Computed values

Formula, Symmetry, System, Method, Remark, Result
α-cristobalite SiO2(101) with 4.9 single silanols per nm², -, "reaction O-AlMe(OiPr)* + OH → O-Al(OH)(OiPr)* + Me (ligand's substitution by a radical; following O-H* + AlMe2(OiPr) → O-AlMe(OiPr)* + CH4; the grafted Al is bonded to one O and one OH of the surface), 1.63 nm² cell", HSE06-D3(BJ)//r2SCAN+rVV10, not checked against measurements; a barrierless path may exist; an electron probably moves on adsorption; the saddle may be that of another motion; the surface has already gained unpaired spins, activation barrier (from the adsorbed state) 0.40 eV
Si3N4 on Si(001), -, N atom (bonded to 2 Si at 1.62 to 1.68 Å with an angle of 132°; 4.0 Å from the defect's centre; 0.4 Å into the amorphous Si3N4 from the interface) at a Si vacancy (charge 0; 2.5 Å into the Si from the interface) in a stack, HSE06 ΔSCF, atoms' shifts narrowly missed their lab check; one small model of the interface; atoms move off their sites, core-level N 1s binding-energy shift (relative to the mean line inside the amorphous Si3N4 without the defect) -1.60 eV
a-InGaO (In:Ga = 1:1), -, "O atom (bonded to 3 In and 1 Ga; 2.06 Å from the defect) at an O vacancy holding one H (charge -1; as H on metal; the missing O was bonded to 2 In and 2 Ga; nearest metals Ga at 1.9 Å, In at 2.1 Å, In at 2.2 Å, Ga at 2.3 Å and Ga at 3.6 Å)", r²SCAN, "such values missed their lab check; a learned potential made the glass; metals trap two of the electrons, and in HSE06 such forms are almost never as stable as charge +1; the sign means little, as η is near 1", quadrupole coupling C_Q of ¹⁷O -2.56 MHz; field-gradient asymmetry η 0.96
bond-breaking step N₂O* → NO* + nitrogen adatom on ruthenium (0001) with a preadsorbed CO density of 9.8 nm⁻², -, 1.02 nm² surface supercell, rev-vdW-DF2, "this method missed its lab check on clean surfaces' barriers; the barrier may be too high, as the path starts above the reactants' lowest state", "activation barrier from the adsorbed reactant 0.24 eV; reverse activation barrier from the separately adsorbed products 1.91 eV; energy of the transition state relative to the gas-phase reactant -0.58 eV; energy of the transition state less that on the clean surface, both relative to the gas 0.59 eV"
"F/H-terminated GaN(101̄0) (one F per surface Ga, one H per surface N)", -, "etch step *GaF + *NH + HF(g) → *GaF-F + *NH-H (HF splitting its H-F bond over GaF and NH), 0.99 nm² supercell", rev-vdW-DF2//r2SCAN+rVV10, not checked against measurements, activation barrier (from the adsorbed state) 1.72 eV; transition-state energy (relative to the separated reactants) 1.20 eV; reverse barrier 0.31 eV
transition state for F diffusion into Mo(100), -, "θ_F = 10.1 nm⁻² (8 atoms/cell), least-bound adatom between its lowest on-surface minimum and its lowest subsurface minimum at depth ≤ 2.15 Å, rest of the adlayer still adsorbed", rev-vdW-DF2, the saddle leads to a state with another adatom moved, height of F above the clean surface's top atoms -0.84 Å; distance from F to the nearest Mo 2.09 Å; distance from F to the nearest F 2.35 Å; distance from F to the nearest other F of the layer 2.35 Å; Bader charge of F -0.79 e
sapphire (Al₂O₃), -, "vanadium on the Al site, M_tot = 2 μ_B at q = 0, M_tot = 3 μ_B at q = -1", DD-r2SCAN, -, mass-weighted displacement ΔQ between the charge states (0/-1) 0.99 amu^½ Å; largest displacement of an atom between the charge states (0/-1) 0.09 Å
ZrHfO₄, "Pc, #7", "W(Hf)–Hᵢ pair, total magnetization (μB): 1 for q = 0, 2 for q = -1, metastable minimum for q = 0", r²SCAN, "from an extrapolated curve; such barriers missed their lab check, and real ones can be far lower", classical capture barrier from the configuration-coordinate curves (electron capture at charge 0) 0.02 eV